compound; space group; case; functional; remark; result
pristine Ru(0001); -; Si atom (bonded to H and 3 Cl) of intact adsorbed SiHCl3, 0.99 nm⁻² coverage; RPBE ΔSCF on r2SCAN+rVV10 geometries; "its lab check passed, but had no case like this; at best metastable, as a reacted form is lower"; Si 2p3/2 binding energy (referenced to the Fermi level, calibrated to one measured line) 102.79 eV
dehydrated a-SiO₂ (strained, exposed Si sites, 1.4 free OH nm⁻²); -; "Cl atom (in ClF; bonded to F, and to O of the surface) of reacted ClF3 (split into ClFO (with O from the slab, with no bond to the surface) and 2 × F (on Si)), 0.69 nm⁻² coverage"; r2SCAN on r2SCAN+rVV10 geometries; "one small patch, and a learned potential made the glass; the surface is metastable, as it has a lower form; other products may be lower; less sure, as electrons probably drifted into a level that the hole pulls down"; "Bader charge on Cl in the core-hole state, including the charge of the hole 1.16 e; Bader electrons gained by the adsorbate upon core-hole creation (overestimates the charge transfer) 0.82"
hexagonal ZnO (P63mc) in which Zr substitutes for 2.08% of the Zn (dopant concentration 8.8×10²⁰ cm⁻³); -; periodic neutral impurities, r2SCAN lattice of the undoped host, spin-orbit coupling neglected; TASK on r2SCAN geometries; not checked against measurements; scattering potential of the dopant for conduction electrons (product of cell volume and r.m.s. matrix element, wave vector change 0.60 Å⁻¹, 1.05 eV from the band edge) 28 eV Å³
oxidation of the Ge–Ge bond in the germanium cluster model Ge(GeH₃)(OH)₂–GeH₃ by ClO⁻ in aqueous solution; -; 1 M etchant, +3 explicit H2O, multi-step oxidation; PBE0-D3(BJ)/SMD//B3LYP-D4; this method missed its lab check; "relative Gibbs energy of the pre-reactive complex (25 °C, separated reactants as zero) 18.6 kJ/mol; free energy of the Ge–O bond-forming transition state TS1 relative to the isolated reactants at 25 °C 43.4 kJ/mol; free energy ΔG of the reaction intermediate referenced to infinitely separated reactants (adduct, 25 °C) 41.5 kJ/mol; Gibbs energy of the second transition state relative to the separated reactants (Ge-O forms, Ge-Ge breaks and O-Cl breaks, 25 °C) 71.4 kJ/mol; G(product complex) − G(separated reactants) at 25 °C -331.9 kJ/mol"
SiO₂ on Si(110); -; Si dangling bond (backed by three Si, a centre of the Pb family) near the interface, 0.9 Å into the Si from interface 1, total charge 0, reaction: Si• + NH3 → Si-NH2 + H; r2SCAN; "one path at one site in one model; the released atom ends up bonded, not free; an end point may not be fully relaxed; more than one step, with one saddle converged; not checked against measurements"; energy of the transition state with respect to the neutral dangling bond plus free NH₃ 0.97 eV
aqueous-phase silicon–germanium bond oxidation of Si(OSiH₃)₃-GeH₃ (a model cluster for SiGe covered by its native oxide) with H₂O₂ as the oxidant; -; 1 M etchant, +3 explicit H2O, multi-step oxidation; ωB97M-V/C-PCM//B3LYP-D4; "this method missed its lab check; in ωB97M-V/SMD it lies below a neighboring minimum, so is no barrier from that side"; Gibbs energy change at 25 °C on going from the separated reactants to transition state 1 (Si-O formation accompanied by 4 H transfers) 99.4 kJ/mol
Si; #227; La_i at the interstitial-type Frank partial, Burgers vector 1/3⟨111⟩, line along ⟨110⟩, fault plane (111), core structure: 5/7 ring, with every atom fourfold, one defect per 15.4 Å of line; HSE06 on r2SCAN geometries; not checked against measurements; "ground-state charge of the core-segregated defect with E_F at the middle of the band gap 1 e; lowest-formation-energy charge state in the bulk crystal, E_F at midgap 1 e; ε(+1/0) − E_VBM,bulk at the core 0.73 eV; charge transition level ε(+3/+1) in the bulk, relative to the VBM 0.13 eV; charge transition level ε(+1/0) in the bulk, relative to the VBM 0.67 eV; charge transition level ε(0/-1) in the bulk, relative to the VBM 1.00 eV"
amorphous In-Zn oxide (In:Zn = 1:1); -; "In atom (bonded to 5 O; 3.09 Å from the defect) at an O vacancy holding one H (charge +1; as H on metal; the missing O was bonded to 1 In and 3 Zn; nearest metals Zn at 1.9 Å, Zn at 2.0 Å, Zn at 2.1 Å, Zn at 2.7 Å and In at 3.0 Å)"; r2SCAN; "such values missed their lab check, which had only other elements; a learned potential made the glass; includes a lasting rearrangement of the glass; the sign means little, as η is near 1"; "¹¹⁵In NMR quadrupolar coupling parameter C_Q 204 MHz; electric field gradient asymmetry parameter 0.93"